First-principles data

Formula  Symmetry  Theory  Remark  ΔE relative to I41/a [meV atom⁻¹]
HgWO4  C2/c  r2SCAN meta-GGA  doubtful: two programs disagree under PBEsol  -12.24
LuLF  P2/c, no. 13  AM05  doubtful: it includes the strain energy of another functional's geometry  21.40
niobium(IV) oxide  Fm3̄m, no. 225  LDA (VWN)  doubtful: it includes the strain energy of another functional's geometry  166.9